Crystal, Space group, System, Method, Remark, ¹⁷⁷Hf isotropic hyperfine parameter a_iso [MHz], ¹⁷⁷Hf anisotropic hyperfine parameter b (A∥ = a + 2b) [MHz]
HfZrO₄ (hafnium zirconium oxide), #7, "Al_Hf–Si_Hf pair, polar orthorhombic phase, Hf and Zr in alternate (001) planes, charge 0, spin 1/2, about C1 symmetry, nucleus: Hf with 7 O at 2.05 to 2.37 Å, 3.6 Å from the atom with the most spin", PBEsol on HSE06 geometries, "a lower, rearranged state exists; the isotropic part lacks core polarization", -8.84, 0.77